Simulation summary

Crystal  Symmetry  Case  Theory  Remark  Specific surface energy [J m-2]
Li2Mg4BeSe6  I-4  (100) surface  r2SCAN  -  0.38
H5 In2 O10 Tl3  Pm  (0 0 1) face  r²SCAN+rVV10  may be polar  1.02
Ge1 Mn1 Ti1  P-62m  (20-21) face, non-spin-polarized  PBEsol  -  2.35
Cr1 Nd3 Sb1 Tb3 Te1  P-6  (21-30) face  PBEsol  -  0.95
Al1 Be3 Ni8 Si4  R3  (10-11) face, non-spin-polarized  r2SCAN  -  2.27
I2 La2 S1  R-3m  (0001) face  r²SCAN+rVV10  -  0.11
C1 Mg1 N4 Sr1 Zr3  R3m  (10-17) face  r2SCAN  -  1.47
Mn4Co4Ni  P-3m1  (11-20) surface  r2SCAN  -  1.85
Mn5Si3C  P63/mcm  (11-22) surface  r2SCAN  -  1.62
Co2 Fe13 Rh5  I4/mmm  (1 0 5) face  r2SCAN  -  2.62
Co3 Si1  I-4  (1 0 1) face  r2SCAN  -  2.15
Al2 Co1 Fe1  P4/mmm  (1 0 3) face  r2SCAN  -  2.34
Cr2 F9 In1 O3 W2  R32  (11-20) face  r²SCAN+U  may be polar  1.08
As4 Ba2 Fe3 Ir1  Ibam  (1 3 0) face  r2SCAN  -  0.96
B1 Cr2 Ge1  P6_3/mmc  (10-12) face  r2SCAN  -  1.72
Fe3 Ni1  P6_3/mmc  (21-30) face  r2SCAN  -  2.23
Sr21Bi8Br18  Fm-3m  (311) surface  r2SCAN  may be polar  0.40
H3 W4  I-43d  (2 1 1) face  r2SCAN  perhaps lowered by a distortion  0.66
La2 Mo1 O6  Ccce  (1 1 1) face  r2SCAN  -  0.70
Co6 Ga1 Ta1  Fm-3m  (1 1 0) face  r2SCAN  -  2.40
Bi2 Ca3 O1  Cmcm  (1 5 0) face  r²SCAN+rVV10  -  0.63
Ge2 K2 Li1 Rb1 Si2  Pmmn  (2 1 0) face  r2SCAN  may be polar  0.35
Nd2ZrVO6  P21/c  (001) surface  r2SCAN  -  1.44
C3 Co1 La3  P4/mmm  (1 0 3) face, non-spin-polarized  PBEsol  -  0.45